compound	case	method	remark	work function difference (coated minus uncoated) [eV]
bare Au(111)	ordered monolayer of the carboxylic acid C11H5F17O2 (R-COOH → RCOO* + ½ H2, R = 1H,1H,2H,2H-perfluorodecyl), 3.43 molecules per nm², 1 per cell	BEEF-vdW on rev-vdW-DF2 geometries	this kind of calculation missed its lab check; such changes were mostly too negative; without the herringbone reconstruction	1.30